{"compound": "MgRuCoSi", "space_group": "F-43m", "method": "DFT-PBEsol", "bulk modulus B0 [GPa]": 196}
{"compound": "NiCoPd10", "space_group": "No. 139", "method": "DFT-PBEsol", "bulk modulus B0 [GPa]": 205}
{"compound": "hcp Ir", "space_group": "P63/mmc", "method": "DFT-PBEsol", "bulk modulus B0 [GPa]": 384, "lab value": "Ir (fcc, Fm-3m): bulk modulus = 373 GPa (298 K, from single-crystal elastic constants)"}
{"compound": "PtCuCaSi2", "space_group": "No. 119", "method": "DFT-PBEsol", "bulk modulus B0 [GPa]": 119}
{"compound": "AgRb2Cs3Sb2", "space_group": "No. 166", "method": "SevenNet-0+D3(BJ) (machine-learned potential)", "bulk modulus B0 [GPa]": 15}
{"compound": "GaAlNP", "space_group": "Pmc21", "method": "PET-MAD-S 1.6 (machine-learned potential)", "bulk modulus B0 [GPa]": 126}
{"compound": "LaIrGa5", "space_group": "P4/mmm", "method": "hybrid DFT (HSE06)", "bulk modulus B0 [GPa]": 92}
{"compound": "In2ScKBr6", "space_group": "No. 146", "method": "DFT-PBEsol", "bulk modulus B0 [GPa]": 14}
{"compound": "ZnCdMgTe3", "space_group": "No. 160", "method": "PET-OMAD-S (machine-learned potential)", "bulk modulus B0 [GPa]": 40}
{"compound": "HgMgNa2F6", "space_group": "No. 146", "method": "DFT (LDA)", "bulk modulus B0 [GPa]": 69}
{"compound": "IrTlTe2", "space_group": "No. 164", "method": "SevenNet-0 (machine-learned potential)", "bulk modulus B0 [GPa]": 36}
{"compound": "Pb7CdTe8", "space_group": "Pmmm", "method": "DFT-PBEsol", "bulk modulus B0 [GPa]": 46}
{"compound": "AlLaCa2N", "space_group": "No. 123", "method": "hybrid DFT (HSE06)", "bulk modulus B0 [GPa]": 58}
{"compound": "ZnCuSr2", "space_group": "No. 160", "method": "rVV10", "bulk modulus B0 [GPa]": 23}
{"compound": "Hf2Sn", "space_group": "Cmmm", "method": "hybrid DFT (HSE06)", "bulk modulus B0 [GPa]": 115}
{"compound": "SnPtNb6", "space_group": "No. 200", "method": "DFT-PBEsol", "bulk modulus B0 [GPa]": 196}
{"compound": "Ga3In3Sb2As2P2", "space_group": "No. 8", "method": "DFT-PBEsol", "bulk modulus B0 [GPa]": 58}
{"compound": "W2TaTi2N5", "space_group": "No. 156", "method": "DFT-PBEsol", "bulk modulus B0 [GPa]": 338}
{"compound": "MgSn4S5", "space_group": "No. 166", "method": "MACE-MPA-0 (machine-learned potential)", "bulk modulus B0 [GPa]": 59}
{"compound": "Al3AgTi4", "space_group": "No. 47", "method": "PET-OMAD-S (machine-learned potential)", "bulk modulus B0 [GPa]": 111}
{"compound": "ScCd2Ge", "space_group": "No. 123", "method": "hybrid DFT (HSE06)", "bulk modulus B0 [GPa]": 71}
{"compound": "CdZn2SeTeS", "space_group": "Cm", "method": "PET-OMat-S (machine-learned potential)", "bulk modulus B0 [GPa]": 49}
{"compound": "BaSrAg2As2", "space_group": "P-3m1", "method": "PET-OMAD-S (machine-learned potential)", "bulk modulus B0 [GPa]": 51}
{"compound": "HfNbP", "space_group": "P-62m", "method": "PET-MAD-S 1.6 (machine-learned potential)", "bulk modulus B0 [GPa]": 168}